{"formula": "an isolated pair of neutral Be and Rb atoms", "case": "lowest electronic state found, relative to the separate atoms", "xc": "scalar-relativistic CCSD(T)", "remark": "not checked against measurements", "interaction energy (0.35 Å apart) [eV]": 935.3, "interaction energy (0.4 Å apart) [eV]": 676.7, "interaction energy (0.45 Å apart) [eV]": 495.9, "interaction energy (0.5 Å apart) [eV]": 370.6, "interaction energy (0.6 Å apart) [eV]": 220.5, "interaction energy (0.7 Å apart) [eV]": 141.8}
{"formula": "tetragonal (P4mm) BaTiO₃(001) sandwiched between RuO₂-terminated SrRuO₃(001) electrodes under short-circuit conditions", "case": "13 cation planes thick, ending in BaO, cubic perovskite SrRuO3 strained to fit the film, abrupt single-domain model", "xc": "PBEsol with a finer k-mesh on r2SCAN+rVV10 geometries", "remark": "the same calculation in HSE06 missed its lab check; sensitive to spin; a band edge may be pinned at the Fermi level", "electron barrier (interface that the polarization points away from) [eV]": 0.70, "electron barrier (interface that the polarization points toward) [eV]": 0.20, "hole barrier (interface that the polarization points away from) [eV]": 1.10, "hole barrier (interface that the polarization points toward) [eV]": 1.59}
{"formula": "H₃O⁺-assisted hydrolysis of the Sn–N bond of Sn(OH)₃-NHSn(OH)₃ (a model cluster for the oxidized tin nitride surface) in water", "case": "3 further explicit waters, etchant at 1 mol/L, hydrolysis", "xc": "r2SCAN-D4/SMD//B3LYP-D4", "remark": "this method missed its lab check; includes the metal's uptake of water; the metal may hold too few waters; forms with a further bridge, which can be much lower, were left out", "Gibbs energy of the reactant complex relative to the separated reactants (25 °C) [kJ/mol]": -111.5, "Gibbs energy of the product complex relative to the separated reactants (25 °C) [kJ/mol]": -113.4}
{"formula": "a-InGaO (In:Ga = 1:2)", "case": "O atom (bonded to 1 In and 2 Ga at 1.81 to 2.15 Å), defect-free, quenched sample 1", "xc": "LAK on r2SCAN geometries", "remark": "such values missed their lab check; a learned potential made the glass", "quadrupole coupling C_Q of ¹⁷O [MHz]": 5.03}
{"formula": "OH-terminated amorphous SiO₂ (4.1 OH nm⁻²)", "case": "methoxo(methyl)bis(methylcyclopentadienyl)hafnium adsorbed on a full inhibitor layer of bis(dimethylamino)dimethylsilane (bound by SiMe2(NMe2)2 + H* → SiC4H12N* + C2H7N; 2.1 per nm²), less one molecule per cell,, 1.45 nm² cell, gas at 10 Pa", "xc": "transition-state theory on ωB97M-V//r2SCAN+rVV10", "remark": "not checked against measurements; one patch of a glass that a learned potential made; the reference layer relaxed to a lower form; the slab has a lower form; with estimated vibrations", "log10 of the equilibrium fractional coverage by the intact molecule, ignoring reactions (250 °C)": -5.7}
{"formula": "gaseous ZrCp⁻", "case": "triplet, anion of: (cyclopentadienyl)zirconium", "xc": "ωB97X-D3(BJ)", "zero-point energy [eV]": 2.252}
{"formula": "H-covered 4H-SiC(0001)", "case": "reaction CH4(g) + H* → CH3* + H2(g) (exchange with a surface group; the two bonds swap partners) at a surface Si atom, 0.98 nm² cell", "xc": "HSE06-D3(BJ)//r2SCAN+rVV10", "remark": "not checked against measurements", "adsorption energy before reaction (negative if bound) [eV]": -0.12, "reaction energy (from the separated reactants to the separated products) [eV]": 0.16, "reaction energy (from the separated reactants to the adsorbed products, before desorption) [eV]": 0.11, "desorption energy of the gaseous product [eV]": 0.05}
{"formula": "LiZnGe", "sg": "P6̄m2, no. 187", "case": "r2SCAN structure", "xc": "r²SCAN", "product ρλ of resistivity and mean free path (constant mean free path, along a) [×10⁻¹⁶ Ω m²]": 20.1, "product ρλ of resistivity and mean free path (constant mean free path, along c) [×10⁻¹⁶ Ω m²]": 51.9, "product ρλ of resistivity and mean free path (constant mean free path, from the conductivity's mean over directions) [×10⁻¹⁶ Ω m²]": 25.3}
{"formula": "H-covered GaN(0001), strained by −3.0% in its plane", "case": "reaction H* + H* → H2(g) (recombinative desorption) at two neighbouring top atoms (Ga-H and Ga-H), H on three top atoms in four, 0.99 nm² cell", "xc": "r2SCAN+rVV10", "zero-point correction to the activation barrier [eV]": -0.08, "zero-point correction to the reaction energy (to the separated products) [eV]": -0.14}
{"formula": "isolated neutral Hf–Hf atom pair", "case": "lowest electronic state found, the interaction energy over the bare nuclei's repulsion", "xc": "scalar-relativistic r2SCAN", "remark": "not checked against measurements; lacks spin-orbit coupling, which matters here", "screening function (1.8 Å apart)": 7.69e-05, "screening function (2 Å apart)": -1.58e-05, "screening function (2.2 Å apart)": -5.96e-05}
{"formula": "Ta monomer on bare TaC(100)", "xc": "RPBE", "remark": "the same calculation in r2SCAN+rVV10 missed its lab check on barriers", "hopping diffusion barrier in the easiest direction [eV]": 0.423}
{"formula": "clean monoclinic HfO₂(001)", "case": "ordered monolayer of the carboxylic acid C9H18O2 (R-COOH → RCOO* + H*, R = octyl, H* on a surface anion)", "xc": "BEEF-vdW on rev-vdW-DF2 geometries", "remark": "this kind of calculation missed its lab check; at one density or more, includes a rearrangement of the surface", "packing density with the lowest energy per molecule (out of 2.53 and 3.79) [molecules/nm²]": 2.53}